Simulation summary

formula	case	method	remark	result
thermal ALD of MoSi2 on Si-terminated hexagonal MoSi2(10-11) from MoH2Cp2, then SiH3N(CH3)2	doses: 10 Pa for 2 s then 100 Pa for 10 s, with 5 s purges	a mean-field microkinetic model on optB88-vdW//rev-vdW-DF2 (worse than guessing on published processes)	this model missed its lab check; growth from the precursor alone may be false; the model has no sink for the precursor's carbon, so any that stays limits growth; saturation is unsure, as dense layers rebuild the surface; no growth of MoSi2, with solid C favoured; that may be false, as this functional puts deposition too far uphill	net Mo growth per cycle at 200 °C 0.00 atoms/nm²; net Si growth per cycle at 200 °C 0.00 atoms/nm²; net Mo growth per cycle at 400 °C 0.00 atoms/nm²; net Si growth per cycle at 400 °C 0.00 atoms/nm²
thermal (non-plasma) ALD of Mo2N on the Mo/N-terminated β-Mo2N(001) surface, MoO2Cl2 first, then NH3, then H2	doses: 10 Pa for 2 s then 100 Pa for 10 s then 100 Pa for 10 s, with 5 s purges	a mean-field microkinetic model on r2SCAN+rVV10//rev-vdW-DF2 (worse than guessing on published processes)	this model missed its lab check; the model lacks some of a nitride's states, so a lack of growth may be false; saturation is unsure, as dense layers rebuild the surface; no growth of Mo2N; that may be false, as this functional puts deposition too far uphill	net Mo growth per cycle at 100 °C 0.00 atoms/nm²; net N growth per cycle at 100 °C 0.00 atoms/nm²; net Mo growth per cycle at 200 °C 0.00 atoms/nm²; net N growth per cycle at 200 °C 0.00 atoms/nm²; net Mo growth per cycle at 300 °C 0.00 atoms/nm²; net N growth per cycle at 300 °C 0.00 atoms/nm²
thermal atomic layer deposition of Mo on Mo(321) from Mo(CO)6 and NH3, with Mo(CO)6 dosed first	doses: 10 Pa for 2 s then 100 Pa for 10 s, with 5 s purges	a mean-field microkinetic model on rev-vdW-DF2 (worse than guessing on published processes)	this model missed its lab check; every site acts as a step edge in the model; the model has no sink for the precursor's carbon, so any that stays limits growth; saturation is unsure, as dense layers rebuild the surface; unlimited, CVD-like growth from an endless supply of gas, with solid C favoured	net Mo growth per cycle at 200 °C 15 atoms/nm²